Computed values

melt-quenched amorphous Te-Se-Ge (36 at.% Se and 24 at.% Ge, balance Te) by r2SCAN meta-GGA (remark: a learned potential made the glass) => dielectric constant κ (static) 15.9
melt-quenched amorphous In-Hf-Mg-O (cation ratio In:Hf:Mg = 56:28:16) by r²SCAN with HSE06's shift (remark: a learned potential made the glass) => real part of the refractive index at 633 nm 2.033
melt-quenched amorphous Ta-Hf-Al-O (cation ratio Ta:Hf:Al = 43:32:25) by r²SCAN with HSE06's shift (remark: a learned potential made the glass) => calculated Tauc bandgap Eg 4.95 eV, real part of the refractive index at 633 nm 2.006
melt-quenched amorphous Ta-Hf-O (cation ratio Ta:Hf = 67:33) by r²SCAN with HSE06's shift (remark: a learned potential made the glass) => calculated Tauc bandgap Eg 4.71 eV, real part of the refractive index at 633 nm 2.074
melt-quenched amorphous Ta-Ti-O (cation ratio Ta:Ti = 95:5) by r²SCAN+rVV10 (remark: a learned potential made the glass) => ρ 7.383 g/cm3, Young's modulus (Y) 89.2 GPa, average cation CN 5.63, average bond length 1.951 angstrom, formation energy per atom (E_form) -3.04 eV atom⁻¹
melt-quenched amorphous Al-Sr-Si-O (cation ratio Al:Sr:Si = 59:22:19) by r²SCAN with HSE06's shift (remark: a learned potential made the glass) => calculated Tauc bandgap Eg 5.69 eV, real part of the refractive index at 633 nm 1.624
melt-quenched amorphous S-As-Ge (31 at.% As and 31 at.% Ge, balance S) by r²SCAN+rVV10 (remark: a learned potential made the glass) => ρ 3.844 g/cm3, Young's modulus (Y) 31.3 GPa, mean coordination number ⟨r⟩ 2.91, average bond length 2.366 angstrom, formation energy per atom (E_form) -0.0951 eV atom⁻¹
melt-quenched amorphous Se-Sb-As-Si (27 at.% Sb, 17 at.% As and 12 at.% Si, balance Se) by r²SCAN with HSE06's shift (remark: a learned potential made the glass) => real part of the refractive index at 1550 nm 3.182
amorphous Hf40Al30Sc17Y13 oxide by r²SCAN with HSE06's shift (remark: a learned potential made the glass) => calculated Tauc bandgap Eg 5.68 eV, real part of the refractive index at 633 nm 1.973
amorphous Hf52Al31Si17 oxide by r²SCAN with HSE06's shift (remark: a learned potential made the glass) => calculated Tauc bandgap Eg 5.79 eV, real part of the refractive index at 633 nm 1.879
amorphous In53Al21Zn16Sn10 oxide by r²SCAN+rVV10 (remark: a learned potential made the glass) => ρ 6.044 g/cm3, Young's modulus (Y) 113 GPa, average cation CN 5.24, average bond length 2.062 angstrom, formation energy per atom (E_form) -2.04 eV atom⁻¹
amorphous Zn65Sn15Al13Si7 oxide by r²SCAN with HSE06's shift (remark: a learned potential made the glass) => real part of the refractive index at 633 nm 1.929
melt-quenched amorphous ITO (In:Sn = 58:42) by r2SCAN meta-GGA (remark: a learned potential made the glass) => dielectric constant κ (static) 15.5
amorphous Ge40As21Se39 by r2SCAN meta-GGA (remark: a learned potential made the glass) => dielectric constant κ (static) 17.5
melt-quenched amorphous Y-Zr-Nb-O (cation ratio Y:Zr:Nb = 64:26:10) by r²SCAN+rVV10 (remark: a learned potential made the glass) => ρ 5.278 g/cm3, Young's modulus (Y) 118 GPa, average cation CN 6.42, average bond length 2.232 angstrom, formation energy per atom (E_form) -3.70 eV atom⁻¹
amorphous Al70Hf13Si9La8 oxynitride with 7% N by r²SCAN with HSE06's shift (remark: a learned potential made the glass) => real part of the refractive index at 633 nm 1.781
melt-quenched amorphous Si-Na-P-Ge-O (cation ratio Si:Na:P:Ge = 59:21:13:7) by r²SCAN+rVV10 (remark: a learned potential made the glass) => ρ 2.432 g/cm3, Young's modulus (Y) 51.4 GPa, average cation CN 4.19, average bond length 1.808 angstrom, formation energy per atom (E_form) -2.70 eV atom⁻¹
melt-quenched amorphous Hf-Ti-La-O (cation ratio Hf:Ti:La = 65:18:17) by r2SCAN meta-GGA (remark: a learned potential made the glass) => dielectric constant κ (static) 20.0
melt-quenched amorphous Hf-Al-Si-Y-O (cation ratio Hf:Al:Si:Y = 31:30:21:18) by r²SCAN with HSE06's shift (remark: a learned potential made the glass) => calculated Tauc bandgap Eg 5.89 eV, real part of the refractive index at 633 nm 1.822
melt-quenched amorphous As-Te-Ge (34 at.% Te and 16 at.% Ge, balance As) by r²SCAN with HSE06's shift (remark: a learned potential made the glass; this method failed a lab check: Tauc gap, between like materials) => calculated Tauc bandgap Eg 0.641 eV
melt-quenched amorphous Al13.6Hf12.9Zr10.3O55.6N7.6 by r²SCAN+rVV10 (remark: a learned potential made the glass) => ρ 6.420 g/cm3, Young's modulus (Y) 157 GPa, average cation CN 5.68, average bond length 2.041 angstrom, formation energy per atom (E_form) -3.26 eV atom⁻¹
melt-quenched amorphous Te-P (15 at.% P, balance Te) by r²SCAN with HSE06's shift (remark: a learned potential made the glass) => real part of the refractive index at 1550 nm 5.061
melt-quenched amorphous C:H (36 at.% H, density 2.417 g/cm³) by r²SCAN+rVV10 (remark: a learned potential made the glass) => Young's modulus (Y) 348 GPa, mean coordination number ⟨r⟩ 3.65, average bond length 1.499 angstrom, formation energy per atom (E_form) 0.278 eV atom⁻¹, pressure (−Tr(σ)/3) 19 GPa
melt-quenched amorphous (Si0.78Zr0.22)O2 by r2SCAN meta-GGA (remark: a learned potential made the glass) => dielectric constant κ (static) 5.60
melt-quenched amorphous Ta-Hf-O (cation ratio Ta:Hf = 90:10) by r²SCAN with HSE06's shift (remark: a learned potential made the glass) => calculated Tauc bandgap Eg 4.72 eV, real part of the refractive index at 633 nm 2.089
melt-quenched amorphous Si36.1Mg5.9O18N40 by r²SCAN+rVV10 (remark: a learned potential made the glass) => ρ 2.895 g/cm3, Young's modulus (Y) 190 GPa, average cation CN 4.10, average bond length 1.783 angstrom, formation energy per atom (E_form) -1.60 eV atom⁻¹
amorphous Si56B25P10Li9 oxide by r²SCAN with HSE06's shift (remark: a learned potential made the glass) => calculated Tauc bandgap Eg 7.84 eV, real part of the refractive index at 633 nm 1.462
melt-quenched amorphous Hf-Ta-O (cation ratio Hf:Ta = 70:30) by r²SCAN with HSE06's shift (remark: a learned potential made the glass) => calculated Tauc bandgap Eg 4.90 eV, real part of the refractive index at 633 nm 2.085
melt-quenched amorphous Si23.5Al15O45.5N16 by r²SCAN with HSE06's shift (remark: a learned potential made the glass) => calculated Tauc bandgap Eg 5.50 eV, real part of the refractive index at 633 nm 1.713
melt-quenched amorphous Si24.9Al6.4Y6.4O48.6N13.7 by r2SCAN meta-GGA (remark: a learned potential made the glass) => dielectric constant κ (static) 7.56
melt-quenched amorphous Ge-Te-As-Se (30 at.% Te, 14 at.% As and 8 at.% Se, balance Ge) by r²SCAN with HSE06's shift (remark: a learned potential made the glass) => real part of the refractive index at 1550 nm 4.606
melt-quenched amorphous Al31.4Hf9.4O46.2N13 by r²SCAN+rVV10 (remark: a learned potential made the glass) => ρ 4.996 g/cm3, Young's modulus (Y) 161 GPa, average cation CN 4.76, average bond length 1.915 angstrom, formation energy per atom (E_form) -2.87 eV atom⁻¹